First-principles data

zircon-type HfSiO4, Ge atom occupying a Hf lattice site, charge +1, spin 1/2, about C1 symmetry, nucleus: Ge with 6 O at 1.89 to 2.01 Å, part of the defect, 2.91 Å from the atom with the most spin / PBEsol on HSE06 geometries (remark: the sign means little, as η is near 1) / quadrupole coupling eQVzz/h of ⁷³Ge -23.1 MHz
4H-SiC in P63mc, B on C's site next to Ge on Si's site, 4H polytype, charge +1, spin 1, on the hexagonal site of Si and the quasi-cubic site of C, about C1 symmetry, nucleus: Ge with 3 C at 1.94 to 1.96 Å and 1 B at 2.04 Å, part of the defect, 2.04 Å from the atom with the most spin / r2SCAN on HSE06 geometries (remark: the ground state is unsure; the sign means little, as η is near 1) / quadrupole coupling eQVzz/h of ⁷³Ge 13.2 MHz
wurtzite AlN, Ge-vacancy pair (Ge_Al–V_N), charge -3, spin 1/2, about Cs symmetry, nucleus: Ge with 3 Al at 2.34 to 2.37 Å, part of the defect and with the most spin / r2SCAN on HSE06 geometries / quadrupole coupling eQVzz/h of ⁷³Ge -105 MHz / net spin on the atom (in its Voronoi cell) 0.380 electrons
α-Al2O3 in R-3c, Ge-Hf pair (Ge_Al–Hf_Al), charge +1, spin 1/2, about C3 symmetry, nucleus: Ge with 3 O at 1.83 Å, part of the defect and with the most spin / PBEsol on HSE06 geometries (remark: this charge is never the stable one) / quadrupole coupling eQVzz/h of ⁷³Ge 6.74 MHz / net spin on the atom (in its Voronoi cell) 0.365 electrons
rutile GeO2 in P42/mnm, Hg on Ge's site, charge -1, spin 1/2, about D2h symmetry, nucleus: Ge with 6 O at 1.83 to 1.94 Å, 2.93 Å from the atom with the most spin, mean of 2 alike / r2SCAN on HSE06 geometries / quadrupole coupling eQVzz/h of ⁷³Ge -28.6 MHz / net spin on the atom (in its Voronoi cell) -0.002 electrons
cubic Y2O3, Ca-Ge pair (Ca_Y–Ge_Y), charge +1, spin 1/2, on the Y site with 6 O at a mean 2.28 Å and the Y site with 6 O at a mean 2.28 Å, about C1 symmetry, nucleus: Ge with 4 O at 1.79 to 1.82 Å, part of the defect, 2.93 Å from the atom with the most spin / HSE / quadrupole coupling eQVzz/h of ⁷³Ge 21.5 MHz / field-gradient asymmetry η 0.75 / net spin on the atom (in its Voronoi cell) -0.004 electrons / net p spin on the atom (in its PAW sphere) -0.002 electrons / net d spin on the atom (in its PAW sphere) -0.001 electrons
monoclinic Ga2O3, Ge-Mg pair (Ge_Ga–Mg_Ga), charge +1, spin 1/2, on the Ga site with 4 O at a mean 1.84 Å and the Ga site with 6 O at a mean 2.00 Å, about C1 symmetry, nucleus: Ge with 4 O at 1.73 to 1.77 Å, part of the defect, 3.71 Å from the atom with the most spin / r2SCAN on HSE06 geometries / quadrupole coupling eQVzz/h of ⁷³Ge 25.4 MHz / net spin on the atom (in its Voronoi cell) 0.000 electrons